DFT results

Calculations on the (100) surface of ScCoAl [Amm2] with r²SCAN yield a surface energy of 1.66 J m-2.

With r²SCAN, we obtain for the (001) surface plane of monoclinic Bi₇CoAl₈(BO₃)₁₆ [C2, no. 5] a surface energy of 0.84 J m-2.

With r²SCAN, we obtain for the (001) surface plane of tetragonal WO₃ [P4/nmm, no. 129] a surface energy of 0.38 J m-2.

Calculations on the (100) surface plane of orthorhombic BaMg₁₀Al₂ [Fmmm, no. 69] with r²SCAN yield a surface energy of 0.76 J m-2.

With r²SCAN, we obtain for the (310) surface plane of cubic Ba₃Rh₄Sn₄ [I4̄3m, no. 217] a surface energy of 0.92 J m-2.

Calculations on the (105) surface plane of tetragonal Sc₅Pd₂Bi [I4/mcm, no. 140] with r²SCAN yield a surface energy of 1.16 J m-2.

Calculations on the (100) surface plane of tetragonal KCd₂Sb₂ [P4/nmm, no. 129] with r²SCAN+rVV10 yield a surface energy of 0.46 J m-2.

With r²SCAN, we obtain for the (100) surface of CsCl-type IrGa [Pm-3m] a surface energy of 1.42 J m-2.

Calculations on the (131) surface plane of orthorhombic NdMg₅Ni [Cmcm, no. 63] (no spin) with r²SCAN yield a surface energy of 0.94 J m-2.

Calculations on the (211) surface plane of cubic Cu₅Zn₈ [I4̄3m, no. 217] with GGA-PBEsol yield a surface energy of 1.57 J m-2.

With r²SCAN+rVV10, we obtain for the (001) surface plane of tetragonal Nd₂SiS [I4₁/amd, no. 141] a surface energy of 0.88 J m-2.

With r²SCAN+U, we obtain for the (11-1) surface of Ag2NiGeO4 [P2/m] a surface energy of 0.76 J m-2.

With r²SCAN, we obtain for the (011̄2) surface plane of rhombohedral Mg₃WO₆ [R3̄, no. 148] a surface energy of 1.18 J m-2.

With r²SCAN, we obtain for the (110) surface plane of KTP-type RbSnO(AsO₄) a surface energy of 0.97 J m-2.

Calculations on the (121) surface of YMoO3 [Pnma] with r²SCAN+U+rVV10 yield a surface energy of 1.82 J m-2.

With r²SCAN, we obtain for the (201) surface plane of tetragonal CaPd₄Sn₂ [P4₂/mnm, no. 136] a surface energy of 1.05 J m-2.

With r²SCAN, we obtain for the (201) surface plane of monoclinic BaPd₂S₄ [P2₁/m, no. 11] a surface energy of 0.56 J m-2.

With r²SCAN, we obtain for the (110) surface plane of cubic CaAu₄Sn₁₂ [Im3̄, no. 204] a surface energy of 0.63 J m-2.

Calculations on the (105) surface plane of tetragonal Zr₂Zn [I4/mmm, no. 139] with r²SCAN yield a surface energy of 1.76 J m-2.

Calculations on the (110) surface plane of tetragonal NaAlSe₂ [I4̄2d, no. 122] with r²SCAN yield a surface energy of 0.48 J m-2.

With r²SCAN, we obtain for the (101̄1) surface plane of hexagonal SmAuPb [P6₃/mmc, no. 194] (remark: perhaps lowered by a distortion) a surface energy of 0.65 J m-2.

Calculations on the (102) surface of SrCaSn [Pnma] with r²SCAN+rVV10 yield a surface energy of 0.83 J m-2.

Calculations on the (011) surface plane of orthorhombic Ge₃Se₄ [P2₁2₁2₁, no. 19] with r²SCAN+rVV10 yield a surface energy of 0.27 J m-2.

Calculations on the (101) surface of Y2GeO2 [I4/mmm] with r²SCAN (remark: perhaps lowered by a distortion) yield a surface energy of 0.61 J m-2.